compound	space group	system	theory	remark	result
CrFe₄Rh intermetallic	F4̄3m	biaxial ε∥ = +0.75%, (001) plane	DFT-r2SCAN	-	magnetic moment 2.55 Bohr magnetons per atom
strontium lead hafnium oxide (SrPbHf₂O₆)	Pmma	Pmma ordering, 67% unlike pairs	OFR2	doubtful: it includes the strain energy of another functional's geometry	energy relative to the ordered Imm2 structure 0.709 meV per atom